r2SCAN+rVV10 gives a Ni dopant on a Ge site in cristobalite-like germanium diselenide in I-42d, no. 122 a closest nickel–selenium distance, charge state -1 of 2.30 Å, a Δr(Ni) from the lattice site, q = -1 of 0.02 Å, a closest nickel–selenium distance, charge state -2 of 2.36 Å and a Δr(Ni) from the lattice site, q = -2 of 0.23 Å. r2SCAN+rVV10 gives polar o-HfO2 with 12.5% of the cations replaced by Y and 3.12% of the O sites left vacant as compensation (in-plane cell vectors of the polar phase's (111) plane scaled by +2% biaxial strain, own orientation of lowest energy, one special quasi-random Hf28Y4O62 cell) an effective coordination number of Y of 6.7, a mean bond distance of Y to its bonded neighbours of 2.296 Å, an effective coordination number of Hf of 6.4, a mean bond distance of Hf to its bonded neighbours of 2.132 Å, an effective coordination number of O of 3.3 and a mean bond distance of O to its bonded neighbours of 2.146 Å. harmonic transition-state theory on optB88-vdW//rev-vdW-DF2 predicts that the reaction HI* → H* + I* on Ru(0001) precovered with 1.9 (MeCp) per nm² (1.59 nm² cell) (remark: the same calculation in rev-vdW-DF2 missed its lab check on clean surfaces' barriers; any barrier to entering the layer is left out) has a decadic logarithm of the reactive sticking coefficient at 300 °C in the absence of blocking by the layer of 0.0. ωB97M-V//ωB97X-D3(BJ) gives the gas-phase ligand exchange SiH(N(CH3)2)3 + Zn(C2H5)2 → SiH(CH2CH3)(N(CH3)2)2 + Zn(N(CH3)2)(C2H5) (remark: not checked against measurements) a Δ_rH(298 K) of 33.0 kJ mol⁻¹, a ΔG_rxn (100 °C, 1 bar) of 25.6 kJ mol⁻¹, a ΔG_rxn (200 °C, 1 bar) of 23.8 kJ mol⁻¹, a ΔG_rxn (300 °C, 1 bar) of 22.2 kJ mol⁻¹ and a ΔG_rxn (400 °C, 1 bar) of 20.5 kJ mol⁻¹.